glassy InGaZnO4, Ga atom (neighbours O at 1.88, 1.92, 1.97 and 2.05 Å; H at 1.63 Å; nearest metal Zn at 2.97 Å; 1.63 Å from the defect) at an O vacancy with one H 4.1 Å away (charge -1; as H on metal; the missing O was bonded to 2 Ga and 1 Zn; the metals nearest to the vacant site are In at 2.0 Å, In at 2.1 Å, In at 2.4 Å, Ga at 2.8 Å and Ga at 3.5 Å) | r2SCAN (remark: not checked against measurements; a learned potential made the glass; it may ionize in a larger cell; metals trap two of the electrons, and in HSE06 such forms are almost never as stable as charge +1; without the cell's charged background, about 0.2 eV higher per unit of positive charge; with the core hole its sign may differ) | initial-state Ga 1s core-level binding energy shift relative to the Ga average in the defect-free film -0.28 eV | defect-induced initial-state shift in the Ga 1s binding energy of the same atom 0.09 eV
amorphous ternary oxide containing indium and gallium in a mole ratio of 1 to 5, Ga atom (bonded to 4 O; to 5 O without the defect; 3.06 Å from the defect) at an O vacancy (charge +2; the missing O was bonded to 1 In and 2 Ga; nearest metals Ga at 2.1 Å, Ga at 2.3 Å, In at 2.4 Å, Ga at 3.1 Å and Ga at 3.2 Å) | r2SCAN (remark: not checked against measurements; a learned potential made the glass; includes a lasting rearrangement of the glass; without the cell's charged background, about 0.2 eV higher per unit of positive charge; with the core hole its sign may differ) | initial-state Ga 1s core-level binding energy shift relative to the Ga average in the defect-free film 0.17 eV | defect-induced initial-state shift in the Ga 1s binding energy of the same atom -0.07 eV
amorphous Ga2O3, Ga atom (bonded to 4 O; 3.68 Å from the defect) at interstitial H (charge -1; as H on metal; nearest metals Ga at 1.6 Å, Ga at 2.0 Å, Ga at 3.1 Å, Ga at 3.6 Å and Ga at 3.6 Å) | r2SCAN (remark: not checked against measurements; a learned potential made the glass; usually not the lowest form at this charge; without the cell's charged background, about 0.2 eV higher per unit of positive charge; with the core hole its sign may differ) | initial-state Ga 1s core-level binding energy shift relative to the Ga average in the defect-free film -0.23 eV | defect-induced initial-state shift in the Ga 1s binding energy of the same atom -0.14 eV
amorphous In-Ga oxide (In:Ga = 1:2), Ga atom (bonded to 6 O; 3.69 Å from the defect) at an O vacancy holding two H (charge 0; as two H on metals; the missing O was bonded to 3 Ga; nearest metals Ga at 1.9 Å, Ga at 2.3 Å, Ga at 2.4 Å, Ga at 2.9 Å and Ga at 3.0 Å) | r2SCAN (remark: not checked against measurements; a learned potential made the glass; with the core hole its sign may differ) | initial-state Ga 1s core-level binding energy shift relative to the Ga average in the defect-free film -0.06 eV | defect-induced initial-state shift in the Ga 1s binding energy of the same atom -0.10 eV
amorphous Ga-Zn oxide (Ga:Zn = 1:1), Ga atom (bonded to 4 O; 3.90 Å from the defect) at interstitial H (charge -1; as H on metal; nearest metals Zn at 1.6 Å, Ga at 1.8 Å, Zn at 2.4 Å, Ga at 3.0 Å and Zn at 3.1 Å) | r2SCAN (remark: not checked against measurements; a learned potential made the glass; usually not the lowest form at this charge; without the cell's charged background, about 0.2 eV higher per unit of positive charge; with the core hole its sign may differ) | initial-state Ga 1s core-level binding energy shift relative to the Ga average in the defect-free film 0.01 eV | defect-induced initial-state shift in the Ga 1s binding energy of the same atom -0.10 eV
amorphous ternary oxide containing gallium and zinc in a mole ratio of 5 to 1, Ga atom (with a share of the trapped electrons; neighbours O at 1.86 and 1.98 Å; H at 1.63 Å; nearest metal Ga at 2.56 Å; 1.62 Å from the defect) at an O vacancy with one H 2.9 Å away (charge -1; as H on metal; the missing O was bonded to 3 Ga; the metals nearest to the vacant site are Ga at 1.5 Å, Ga at 1.6 Å, Ga at 2.1 Å, Ga at 3.1 Å and Ga at 3.5 Å) | r2SCAN (remark: not checked against measurements; a learned potential made the glass; metals trap two of the electrons; without the cell's charged background, about 0.2 eV higher per unit of positive charge; with the core hole its sign may differ) | initial-state Ga 1s core-level binding energy shift relative to the Ga average in the defect-free film -0.03 eV | defect-induced initial-state shift in the Ga 1s binding energy of the same atom -0.26 eV
a-In–Ga–Zn–O with cation ratio In:Ga:Zn = 1:2:1, Ga atom (bonded to 4 O and 1 H; to 5 O without the defect; 1.98 Å from the defect) at an O vacancy with one H 2.4 Å away (charge -1; as H on metal; the missing O was bonded to 3 Ga; the metals nearest to the vacant site are Ga at 1.4 Å, Zn at 2.0 Å, Ga at 2.3 Å, Zn at 3.0 Å and Ga at 3.2 Å) | r2SCAN (remark: not checked against measurements; a learned potential made the glass; metals trap two of the electrons, and in HSE06 such forms are almost never as stable as charge +1; without the cell's charged background, about 0.2 eV higher per unit of positive charge; with the core hole its sign may differ) | initial-state Ga 1s core-level binding energy shift relative to the Ga average in the defect-free film 0.07 eV | defect-induced initial-state shift in the Ga 1s binding energy of the same atom 0.28 eV
amorphous ternary oxide containing indium and gallium in a mole ratio of 1 to 1, Ga atom (bonded to 5 O; 3.24 Å from the defect) at an O vacancy holding one H (charge -1; as H on metal; the missing O was bonded to 1 In and 2 Ga; nearest metals Ga at 1.7 Å, In at 2.0 Å, Ga at 3.0 Å, Ga at 3.5 Å and Ga at 3.5 Å) | r2SCAN (remark: not checked against measurements; a learned potential made the glass; it may ionize in a larger cell; metals trap two of the electrons, and in HSE06 such forms are almost never as stable as charge +1; includes a lasting rearrangement of the glass; without the cell's charged background, about 0.2 eV higher per unit of positive charge; with the core hole its sign may differ) | initial-state Ga 1s core-level binding energy shift relative to the Ga average in the defect-free film 0.32 eV | defect-induced initial-state shift in the Ga 1s binding energy of the same atom 0.43 eV
amorphous In-Ga-Zn oxide (In:Ga:Zn = 1:4:1), Ga atom (bonded to 4 O; 3.73 Å from the defect) at interstitial H (charge +1; as a hydroxyl; nearest metals Ga at 2.3 Å, Ga at 2.4 Å, Zn at 2.5 Å, Zn at 2.6 Å and Ga at 3.1 Å) | r2SCAN (remark: not checked against measurements; a learned potential made the glass; without the cell's charged background, about 0.2 eV higher per unit of positive charge; with the core hole its sign may differ) | initial-state Ga 1s core-level binding energy shift relative to the Ga average in the defect-free film 0.28 eV | defect-induced initial-state shift in the Ga 1s binding energy of the same atom 0.03 eV
amorphous ternary oxide containing gallium and zinc in a mole ratio of 1 to 2, Ga atom (neighbours O at 1.83, 1.85, 1.87 and 1.92 Å; nearest metal Ga at 3.13 Å; 2.21 Å from the defect) at interstitial H (charge +1; as a hydroxyl; nearest metals Ga at 2.2 Å, Ga at 2.4 Å, Zn at 2.5 Å, Zn at 2.7 Å and Zn at 2.9 Å) | r2SCAN (remark: not checked against measurements; a learned potential made the glass; without the cell's charged background, about 0.2 eV higher per unit of positive charge; with the core hole its sign may differ) | initial-state Ga 1s core-level binding energy shift relative to the Ga average in the defect-free film 0.39 eV | defect-induced initial-state shift in the Ga 1s binding energy of the same atom 0.58 eV
amorphous ternary oxide containing gallium and zinc in a mole ratio of 1 to 5, Ga atom (with a share of the trapped electrons; neighbours O at 1.87, 1.89 and 1.89 Å; nearest metal Zn at 2.41 Å; 1.49 Å from the defect) at an O vacancy with one H 2.3 Å away (charge -1; as H on metal; the missing O was bonded to 1 Ga and 3 Zn; the metals nearest to the vacant site are Zn at 1.3 Å, Ga at 1.5 Å, Zn at 2.0 Å, Zn at 2.4 Å and Zn at 3.5 Å) | r2SCAN (remark: not checked against measurements; a learned potential made the glass; metals trap two of the electrons, and in HSE06 such forms are almost never as stable as charge +1; without the cell's charged background, about 0.2 eV higher per unit of positive charge; with the core hole its sign may differ) | initial-state Ga 1s core-level binding energy shift relative to the Ga average in the defect-free film -0.31 eV | defect-induced initial-state shift in the Ga 1s binding energy of the same atom 0.25 eV
amorphous In-Ga-Zn oxide (In:Ga:Zn = 2:3:1), Ga atom (bonded to 4 O; 3.86 Å from the defect) at an O vacancy (charge +2; the missing O was bonded to 1 In and 2 Ga; nearest metals Ga at 2.0 Å, In at 2.0 Å, Ga at 3.0 Å, Ga at 3.1 Å and Ga at 3.5 Å) | r2SCAN (remark: not checked against measurements; a learned potential made the glass; without the cell's charged background, about 0.2 eV higher per unit of positive charge; with the core hole its sign may differ) | initial-state Ga 1s core-level binding energy shift relative to the Ga average in the defect-free film -0.39 eV | defect-induced initial-state shift in the Ga 1s binding energy of the same atom 0.00 eV